First-principles data

With r2SCAN molecular dynamics, we obtain for the recoil ejection of HfF4 from the surface of amorphous HfO2 with 6.7 OH per nm², then modified (OH replaced by F: 6.7 per nm²) (kick along the outward normal to the group HfF4 as a whole with ligands that it shared with its neighbours, which has 2 Hf-O and 3 F-Hf bonds to the surface and whose Hf lies 1.90 Å below the highest atom, 1.19 nm² cell at 0 K, one trajectory after a recoil of 11.78 eV) (remark: may be off, as the trajectory didn't conserve energy well; a learned potential made the glass) a kinetic energy of the HfF4 along the normal (at 20.04 fs) of 9.01 eV, a kinetic energy of the HfF4 along the normal (at 41.04 fs) of 5.89 eV, a kinetic energy of the HfF4 along the normal (at 65.04 fs) of 3.69 eV, a kinetic energy of the HfF4 along the normal (at 100.96 fs) of 1.81 eV, a kinetic energy of the HfF4 along the normal (at 150.64 fs) of 0.93 eV and a kinetic energy of the HfF4 along the normal (at 220.03 fs) of 0.50 eV.